Calculated properties

Q: What does CCSD(T)//PBE0-D3(BJ) give for the gas-phase reaction SnCl3(O2CH) → SnCl3 + O2CH (remark: not checked against measurements; a large T1 diagnostic; the program warned about an electronic state)?
A: The bond dissociation enthalpy, ΔH_298 is 361.8 kJ mol⁻¹.

Task: estimate the CCSD(T)//PBE0-D3(BJ) result for the gas-phase reaction Ir(OAc)3 → Ir(OAc)2 + OAc (remark: not checked against measurements; the program warned about an electronic state).
Answer: bond dissociation enthalpy, ΔH_298 330.7 kJ mol⁻¹

Q: What does CCSD(T)//PBE0-D3(BJ) give for the gas-phase reaction Rh(OAc)3 → Rh(OAc)2 + OAc (remark: not checked against measurements; the program warned about an electronic state)?
A: The bond dissociation enthalpy, ΔH_298 is 313.3 kJ mol⁻¹.